Computed values

AgCdZnTe₃ [C2/m] by r2SCAN+rVV10 -> bulk modulus B0 39 GPa
TiZn₂Al [P4/mmm] by r²SCAN -> ρ_calc 5.79 g/cm3, decomposition energy (negative if stable) -13 meV atom⁻¹, atomization energy per atom 3.16 eV per atom, DOS at the Fermi level 0.35 per eV per atom
ThFe₂Ga₂C [P4/mmm] by r²SCAN -> E_f -0.26 eV per atom
Nb₂Pb₂C [P3̄m1] by r²SCAN -> ρ_calc 9.86 g/cm3, atomization energy per atom 5.47 eV per atom, DOS at the Fermi level 0.527 per eV per atom
Mn₅Si [C2/m] by r²SCAN -> magnetic moment 0.00 μB/atom
Cu₂MgAl₃PS₅ [P4̄m2] by r²SCAN -> cell volume per atom 19.3 Å³/atom
TlAgMg₃Te₅ [P1], (11̄0) surface by r2SCAN+rVV10 -> surface energy γ 0.42 J/m²
Sr₂Pt₆Si [R3̄m], (101̄1) surface by r²SCAN -> electron work function 3.71 eV
Zn₂AlSiPSe₄ [C222] by derived from HSE06, and from the study of doping limits (r2SCAN, against HSE06's band edges) -> energy difference between the n-type and p-type doping limits 0.91 eV
PbMo₂O₅(SeO₃)₂ [P1̄] by r2SCAN+rVV10 -> ρ_calc 5.23 g/cm3, decomposition energy (negative if stable) 3 meV atom⁻¹, atomization energy per atom 4.81 eV per atom
LaZr₂VO₈ [I4̄2m], (110) surface by r²SCAN -> surface energy γ 0.95 J/m²
Ca₇Cu₈NiO₁₆ [Pmm2] by HSE -> theoretical VBM–CBM gap 2.56 eV
BaRu₂Ga₉ [P6/mmm] by r²SCAN -> magnetic moment 0.00 μB/atom
Cs₄NaIn₂TaS₈ [P4₂/nmc] by r2SCAN+rVV10 -> magnetic moment 0.00 μB/atom
LiGe₄Se [P3̄m1] by a learned potential, on slabs that it relaxed and DFT didn't -> area-weighted surface energy of the Wulff shape (MLIP-relaxed slabs, no DFT relaxation) 0.46 J/m², relative area of the predominant {hkl} family on the equilibrium crystal shape (ECS), from MLIP-optimized slabs without DFT reoptimization 67 %, flatness of the Wulff construction from slabs optimized with a machine-learned interatomic potential and not with DFT 3.93, elongation of the Wulff construction from slabs optimized with a machine learning interatomic potential but not with DFT 1, Wulff particle sphericity Ψ (surface slabs relaxed by a machine-learning force field, not DFT) 0.68
SrHgCd₂GeS₆ [Cc] by HSE -> theoretical VBM–CBM gap 2.82 eV